First-principles data

Rb2PtC2 (space group P-3m1) by DFT (PBEsol) (remark: doubtful: it includes the strain energy of another functional's geometry) => ΔEf -0.02 eV/atom
ordered Bi4Te1.5Se1.5 (space group C2/m) by PET-OMAD-S+D3(BJ) (machine-learned potential) => ΔEf -0.22 eV/atom
stannite Cu2ZnGeS4 (space group I-42m), neutral Ge vacancy, 32-atom cell, from the pure elements by r2SCAN meta-GGA => E_f 3.48 eV
VCrO2Cl2 (space group Pmm2) by LDA+U => compression modulus 53 GPa
CuAl (space group P4/mmm), (110) surface, 4.1 Å thick layer by DFT (PBE) => density of states within about 0.2 eV of the Fermi energy 0.410 states/eV per atom
rock-salt silver(I) chloride (space group Fm-3m), (110) surface, 9.6 Å thick layer by rSCAN => calculated direct gap Eg,dir 1.443 eV; vs observed: bulk AgCl (Fm-3m): smallest direct gap = 5.15 eV
MgZnO2 (space group Cm), neutral O vacancy (site 2 of 8), 32-atom cell, from the pure elements by DFT-LDA (remark: doubtful: it includes the strain energy of another functional's geometry) => E_f 6.09 eV
monoclinic InGaO3, (100) surface, 12.7 Å thick layer by r2SCAN meta-GGA => EA 4.46 eV
Bi3SbSeTe5 (space group P1) by optB88-vdW => calculated maximum gap around the Fermi energy 0.342 eV, calculated occupied-unoccupied gap 0.342 eV
Na3CuO2 (space group R-3c), Pt_Cu, 1/4 substitution by DFT (PBE) => net magnetic moment of the simulation cell (spin only) 1 μ_B, highest spin magnetic moment among all atomic sites 0.535 μ_B
iron(II) chloride (space group R-3m), nanosheet, thickness of 3 layers by LDA (VWN) => calculated band gap Eg 0.00 eV
chalcopyrite copper gallium telluride, (110) surface, 4.2 Å thick layer by HSE03 => ionisation energy 5.45 eV